{"compound": "the reaction AlH(N(CH3)3)* → AlH* + N(CH3)3* on Ni(111)", "method": "harmonic transition-state theory on optB88-vdW//rev-vdW-DF2", "remark": "the same calculation in rev-vdW-DF2 missed its lab check on barriers; only an estimate, as no saddle converged; further bonds break past the saddle", "log₁₀ of the forward rate constant k_f (s⁻¹) at 200 °C": 2.3, "log₁₀ of the forward rate constant k_f (s⁻¹) at 300 °C": 4.3, "log₁₀ of the forward rate constant k_f (s⁻¹) at 400 °C": 5.8, "log10 of the reverse rate coefficient in s⁻¹ per surface site at 300 °C, for unit coverages of the reacting species": 5.0}
{"compound": "electron-induced cleavage of a free SnCl(NH2)2 molecule into neutral SnCl(NH2), the NH2⁺ fragment ion and 2 outgoing electrons", "method": "PBE0-D3(BJ)//ωB97X-D3(BJ)", "remark": "not checked against measurements", "thermodynamic energy threshold E_thr at 0 K [eV]": 12.31}
{"compound": "gas-phase dissociative electron attachment e⁻ + RuEt(CO) → Ru(CO)⁻ + C2H5", "method": "PBE0-D3(BJ)//ωB97X-D3(BJ)", "remark": "not checked against measurements", "thermodynamic energy threshold E_thr at 0 K [eV]": 1.35}
{"compound": "bare amorphous InGaZnO4", "system": "surface O atom (bonded to Zn, and to Ta of the adsorbate; 0.3 Å below the adsorbate-free surface's top heavy atom) beside the adsorbed product of the step Ta(NMe2)5 → Ta(NMe2)4* + NMe2*, coverage 0.86 per nm²", "method": "PBEsol ΔSCF on r2SCAN+rVV10 geometries", "remark": "its lab check passed, but had no case like this; one small patch, and a learned potential made the glass; the product may have lower forms", "O 1s core-electron binding energy (CEBE) from the adsorbate-free substrate's vacuum level on a scale anchored to one measured line [eV]": 535.78, "O 1s binding energy shift relative to the substrate peak [eV]": -0.31}